First-principles data

r²SCAN+rVV10 predicts that In6Ga2Te7S in Amm2 (remark: doubtful: it includes the strain energy of another functional's geometry) has a ΔE<sub>f</sub> of -0.38 eV/atom.